Within GGA-PBEsol, a (110) slab of Ni3InAl2 (about 8 Å thick (on the ordered crystal's own axes)) is found to have a unit-cell parameter a of 4.134 Å, a cell length b of 8.979 Å, a mean distance to the closest neighbouring atom of 2.446 Å and a distance between the outermost atomic planes of 6.777 Å. Within HSE06 hybrid DFT, PbSn4S5 (space group I4) is found to have a unit-cell parameter a of 9.262 Å, a c lattice constant of 5.906 Å, a calculated density of 5.521 g/cc, a mean distance to the closest neighbouring atom of 2.735 Å and a separation of the closest pair of atoms of 2.690 Å. When PbSn4S5 (montesite) is measured, the density is 5.66 g/cm³ (natural, massive; species status uncertain).